DFT results

| formula | symmetry | method | result |
|---|---|---|---|
| monoclinic HgCu₂GeSe₂S₂ | C2, No. 5 | r²SCAN | calculated band gap 0.1 eV |
| tetragonal NbAgF₆ | P4₂/mcm, No. 132 | r2SCAN+rVV10 | density 4.59 g/cm³; energy above competing phases -57 meV/atom; cohesive energy 4.78 eV/atom |
| orthorhombic SnGeSe₂ | Pmc2₁, No. 26 | AFQMC on cohesion (with the RPA's size correction) | cohesive energy by AFQMC 3.495 eV per atom; share of the cohesive energy that comes from correlation 57 % |
| orthorhombic Li₂SiO₃ (lithium metasilicate) | Cmc2₁, No. 36 | diffusion Monte Carlo on cohesion (with LDA's fixed nodes) | cohesive energy by diffusion Monte Carlo 5.47 eV per atom |